[BEEF-vdW + harmonic transition-state theory on rescaled rev-vdW-DF2 geometries and vibrations] near-surface H out-diffusion in Ru(0001), H areal density 1.7 nm⁻², initial state: most stable site 2.15–4.3 Å deep, final state: most stable subsurface site ≤ 2.15 Å deep, no tunneling: decadic logarithm of the 200 °C rate coefficient in s⁻¹ = 5.6, decadic logarithm of the 300 °C rate coefficient in s⁻¹ = 6.9, decadic logarithm of the 400 °C rate coefficient in s⁻¹ = 7.8